Simulation summary

With LAK on r2SCAN geometries, we obtain for a Ga atom (bonded to 5 O at 1.86 to 2.10 Å) in amorphous InGaO_x (In/Ga = 1/2) (melt-quench model no. 8, without defects) (remark: such values missed their lab check; a learned potential made the glass) a ⁷¹Ga QCC (C_Q) of 23.8 MHz.
Calculations on a Ga atom (with a share of the trapped electrons; neighbours O at 1.84, 1.92 and 1.99 Å; nearest metal Ga at 2.52 Å; 3.95 Å from the defect) at interstitial H (charge -1; as a hydroxyl; nearest metals Ga at 2.4 Å, Ga at 2.5 Å, Ga at 2.6 Å, Ga at 2.8 Å and Zn at 3.0 Å) in amorphous Ga-Zn oxide (Ga:Zn = 2:1) with HSE06 on r2SCAN geometries (remark: such values missed their lab check; a learned potential made the glass; metals trap two of the electrons; includes a lasting rearrangement of the glass) yield a ⁷¹Ga QCC (C_Q) of -30.9 MHz and an EFG asymmetry parameter η of 0.72.